DFT results

strontium zinc niobium oxide Sr2ZnNbO6 (C2/m) | DFT-r2SCAN | ΔEf: -2.66 eV per atom
copper manganese americium oxide CuMnAm2O6 (P2_1/c) | r2SCAN+U | Drude plasma frequency: 0.53 eV | rms electron group velocity at EF: 0.92 ×10⁵ m/s | interconnect figure of merit ρλ: 188 ×10⁻¹⁶ Ω m² | minimum plasma frequency: 0.36 eV | maximum Drude plasma frequency: 0.76 eV | resistivity–mean free path product along the best axis: 106 ×10⁻¹⁶ Ω m²
Ti4O3N (Pm-3m) | DFT-r2SCAN | O-site Vzz: -0.31 ×10²¹ V/m² | EFG asymmetry (O): 0.00 | absolute value of eQV_zz/h at the oxygen nucleus: 0.194 MHz | highest pure quadrupole resonance frequency of oxygen: 0.058 MHz | N-site Vzz: 0.00 ×10²¹ V/m²
intermetallic Ca2MgPd (P4/mmm) | DFT-r2SCAN | Drude plasma frequency: 5.36 eV | rms electron group velocity at EF: 6.46 ×10⁵ m/s | interconnect figure of merit ρλ: 12.5 ×10⁻¹⁶ Ω m² | minimum plasma frequency: 5.26 eV | maximum Drude plasma frequency: 5.54 eV | resistivity–mean free path product along the best axis: 10.6 ×10⁻¹⁶ Ω m²